Calculated properties

V4MnFe3 (Im-3m) by r²SCAN -> mass per unit volume 6.80 g/cm³, energy relative to competing phases 35 meV atom⁻¹, cohesive energy 4.59 eV/atom, D(E_F) 0.57 per eV per atom
ScS2 (P2/c) by r²SCAN -> mean atomic volume 22.2 Å3/atom
orthorhombic CaCu4O3 (calcium copper oxide) (Pmmm, #47) by r²SCAN -> mean atomic volume 11.7 Å3/atom
CoTa2O7 (C2/m) by r2SCAN+U+rVV10 -> net magnetic moment μ 0.00 μB/atom
orthorhombic Ag2Ir2O5 (silver iridium oxide) (Cmc2_1, #36) by r²SCAN -> largest local moment 0.40 μ_B, magnetization 0.08 T, Fermi-level spin polarization magnitude 19 %, lowest energy among non-FM spin configurations, referenced to FM 4 meV per magnetic atom
monoclinic FeO6Sb3 (Pc, #7) by r2SCAN+U+rVV10 -> mean atomic volume 14.8 Å3/atom
orthorhombic Ni2Sc2O5 (nickel scandium oxide) (Cmcm, #63) by r2SCAN+U -> largest local moment 1.68 μ_B, magnetization 0.00 T, lowest energy among non-FM spin configurations, referenced to FM -3 meV per magnetic atom
monoclinic YNiTiS5 (yttrium nickel titanium sulfide) (Cm, #8) by r2SCAN+rVV10 (remark: the magnetic order is undecided) -> net magnetic moment μ 0.05 μB/atom
hexagonal MgCo3Zn2 intermetallic (P6/mmm, #191) by r²SCAN -> mean atomic volume 13.2 Å3/atom
monoclinic Fe3H2N3 (Cm, #8) by r²SCAN -> mean atomic volume 10.1 Å3/atom
monoclinic MnFeF5 (manganese iron fluoride) (C2/c, #15) by r2SCAN+U -> mean atomic volume 13.2 Å3/atom
trigonal YTiN2 (yttrium titanium nitride) (P3, #143) by r²SCAN -> mass per unit volume 5.54 g/cm³, energy relative to competing phases 81 meV atom⁻¹, cohesive energy 6.47 eV/atom, D(E_F) 0.25 per eV per atom